DFT results

Ge dangling bond (backed by two O and one Ge) with added OH near the interface of GeO2 on Ge(001) (model 2), 1.2 Å into the amorphous GeO2 from interface 1 / HSE06 (remark: one site in one model; shallow levels aren't counted; a lower structure may be missing) / charge state of lowest formation energy over the whole Ge band gap 0.00 e